[DFT-PBEsol] Y8PTe4Se3 [R-3m], neutral tellurium on the yttrium site (next to 3 Se and 3 Te), 32 atoms per supercell: mean density of states in a window of roughly ±0.4 eV centred on EF = 0.375 states/eV per atom
[DFT-PBEsol] AgHg2GaTe4 [I-42m], Tl substituting for Hg, 1 in 8: substitution energy = 0.53 eV